According to DFT-HSE06, Zn3In2Te6 [C2] (temperature: 300) has a κL along the highest-κL direction (BTE, HSE06, 300 K) of 3.98 W/mK, an isotropic average of κl at 300 K in the absence of isotopic disorder (HSE06 Boltzmann transport calculation) of 3.85 W/mK, a four-phonon scattering fraction for heat-carrying phonons at 300 K (BTE, HSE06) of 10.2 %, a mean free path above which phonons carry half of the heat at 300 K (Boltzmann transport, HSE06) of 100.0 nm, a κL along a at 300 K (HSE06, BTE) of 3.86 W/mK and a bb component of the lattice thermal conductivity tensor at 300 K (BTE with HSE06 force constants) of 3.71 W/mK.
At the DFT-HSE06 level, aragonite-type LaBO3 shows a κL along the highest-κL direction (BTE, HSE06, 300 K) of 3.20 W/mK.
According to DFT-HSE06, rhombohedral ZnIn4P4S [R3m, No. 160] has a κL along the highest-κL direction (BTE, HSE06, 300 K) of 11.22 W/mK.
According to DFT-HSE06, monoclinic In2Ti2O7 [C2/m, No. 12] (temperature: 300) has a κL along the highest-κL direction (BTE, HSE06, 300 K) of 6.70 W/mK, an isotropic average of κl at 300 K in the absence of isotopic disorder (HSE06 Boltzmann transport calculation) of 6.52 W/mK, a four-phonon scattering fraction for heat-carrying phonons at 300 K (BTE, HSE06) of 8.9 %, a mean free path above which phonons carry half of the heat at 300 K (Boltzmann transport, HSE06) of 45.4 nm, a κL along a at 300 K (HSE06, BTE) of 6.60 W/mK and a bb component of the lattice thermal conductivity tensor at 300 K (BTE with HSE06 force constants) of 6.43 W/mK.
According to DFT-HSE06, tetragonal TiSn2O6 [P42/mnm, No. 136] has a κL along the highest-κL direction (BTE, HSE06, 300 K) of 20.95 W/mK.
According to DFT-HSE06, rhombohedral ZnGe(SO4)3 [R3c, No. 161] has a κL along the highest-κL direction (BTE, HSE06, 300 K) of 1.76 W/mK.
At the DFT-HSE06 level, ZnTa2O6 [Pbcn] shows a κL along the highest-κL direction (BTE, HSE06, 300 K) of 3.91 W/mK.
According to DFT-HSE06, BiTaO4 [Pnna] has a κL along the highest-κL direction (BTE, HSE06, 300 K) of 4.36 W/mK.
At the DFT-HSE06 level, tetragonal Cu3Ga3SiSe8 [P-4, No. 81] (temperature: 300) shows a κL along the highest-κL direction (BTE, HSE06, 300 K) of 5.88 W/mK, an isotropic average of κl at 300 K in the absence of isotopic disorder (HSE06 Boltzmann transport calculation) of 5.24 W/mK, a four-phonon scattering fraction for heat-carrying phonons at 300 K (BTE, HSE06) of 10.0 %, a mean free path above which phonons carry half of the heat at 300 K (Boltzmann transport, HSE06) of 164.9 nm, a κL along a at 300 K (HSE06, BTE) of 4.86 W/mK and a bb component of the lattice thermal conductivity tensor at 300 K (BTE with HSE06 force constants) of 4.86 W/mK.
At the DFT-HSE06 level, rhombohedral CaSnO3 [R-3, No. 148] shows a κL along the highest-κL direction (BTE, HSE06, 300 K) of 13.32 W/mK.
At the DFT-HSE06 level, MgZr(BO3)2 [R-3] shows a κL along the highest-κL direction (BTE, HSE06, 300 K) of 9.55 W/mK.
According to DFT-HSE06, tetragonal AgZn2GaS4 [I-42m, No. 121] has a κL along the highest-κL direction (BTE, HSE06, 300 K) of 5.88 W/mK.
At the DFT-HSE06 level, rhombohedral CuGeAsS [R3m, No. 160] (temperature: 300) shows a κL along the highest-κL direction (BTE, HSE06, 300 K) of 12.99 W/mK, an isotropic average of κl at 300 K in the absence of isotopic disorder (HSE06 Boltzmann transport calculation) of 11.97 W/mK, a four-phonon scattering fraction for heat-carrying phonons at 300 K (BTE, HSE06) of 15.1 %, a mean free path above which phonons carry half of the heat at 300 K (Boltzmann transport, HSE06) of 154.9 nm, a κL along a at 300 K (HSE06, BTE) of 12.99 W/mK and a bb component of the lattice thermal conductivity tensor at 300 K (BTE with HSE06 force constants) of 12.99 W/mK.
At the DFT-HSE06 level, Ba3ZnTa2O9 [P-3m1] (temperature: 300) shows a κL along the highest-κL direction (BTE, HSE06, 300 K) of 4.55 W/mK, an isotropic average of κl at 300 K in the absence of isotopic disorder (HSE06 Boltzmann transport calculation) of 4.29 W/mK, a four-phonon scattering fraction for heat-carrying phonons at 300 K (BTE, HSE06) of 9.2 %, a mean free path above which phonons carry half of the heat at 300 K (Boltzmann transport, HSE06) of 8.5 nm, a κL along a at 300 K (HSE06, BTE) of 4.55 W/mK and a bb component of the lattice thermal conductivity tensor at 300 K (BTE with HSE06 force constants) of 4.55 W/mK. In experiments on it, the thermal conductivity is 3.9 W/(m K) (complex perovskite, ceramic).
At the DFT-HSE06 level, tetragonal Ga2GeTe [I-42d, No. 122] (temperature: 300) shows a κL along the highest-κL direction (BTE, HSE06, 300 K) of 9.75 W/mK, an isotropic average of κl at 300 K in the absence of isotopic disorder (HSE06 Boltzmann transport calculation) of 9.69 W/mK, a four-phonon scattering fraction for heat-carrying phonons at 300 K (BTE, HSE06) of 10.0 %, a mean free path above which phonons carry half of the heat at 300 K (Boltzmann transport, HSE06) of 93.2 nm, a κL along a at 300 K (HSE06, BTE) of 9.75 W/mK and a bb component of the lattice thermal conductivity tensor at 300 K (BTE with HSE06 force constants) of 9.75 W/mK.
At the DFT-HSE06 level, SrO2 [Immm] shows a κL along the highest-κL direction (BTE, HSE06, 300 K) of 6.66 W/mK.